reduced-density amorphous InGaZnO₄ (ρ = 4.75 g cm⁻³), O vacancy holding one H (charge 0; as H on metal; the missing O was bonded to 1 In and 3 Zn; nearest metals Zn at 1.8 Å, Zn at 1.9 Å, In at 2.1 Å, Zn at 2.3 Å and Zn at 3.4 Å); r²SCAN (remark: not checked against measurements; a learned potential made the glass; this form is never the stable one in HSE06); root-mean-square width of the entire electron spin resonance spectrum arising from indium, gallium and hydrogen hyperfine interactions 13.7 mT; rms width of the whole ESR spectrum from In, Ga and H hyperfine coupling with the dominant nucleus omitted 10.0 mT; spin participation ratio (as a fraction of a cell of about 170 atoms) 0.047
non-crystalline In-Ga oxide of metal composition In:Ga = 1:2, O vacancy holding one H (charge 0; with one electron trapped on metals); LAK on r2SCAN geometries (remark: not checked against measurements; a learned potential made the glass; such forms are almost never the stable ones; some sites may ionize in a larger cell; some sites have a separate and much higher structure than the next lower charge's); SD of the complete ESR hyperfine pattern from In, Ga and H (22-site average) 286.2 mT; rms width of the whole ESR spectrum from In, Ga and H hyperfine splittings (smallest of 22 sites) 72.2 mT; SD of the complete ESR hyperfine pattern from In, Ga and H (maximum of 22 sites) 953.0 mT; SD (1σ) of the rms width of the whole EPR hyperfine pattern (In, Ga and H nuclei, 22 sites) 268.7 mT
In-Ga-Zn oxide (amorphous, 1:1:4 metal atomic ratio), O vacancy with one H 2.5 Å away (charge 0; as H on metal; the missing O was bonded to 1 In, 1 Ga and 2 Zn; the metals nearest to the vacant site are Ga at 1.8 Å, Zn at 2.1 Å, In at 2.4 Å, Zn at 2.5 Å and Ga at 3.3 Å); HSE06 on r2SCAN geometries (remark: not checked against measurements; a learned potential made the glass; this form is never the stable one in HSE06); root-mean-square width of the entire electron spin resonance spectrum arising from indium, gallium and hydrogen hyperfine interactions 72.1 mT; rms width of the whole ESR spectrum from In, Ga and H hyperfine coupling with the dominant nucleus omitted 6.9 mT; spin participation ratio (as a fraction of a cell of about 160 atoms) 0.038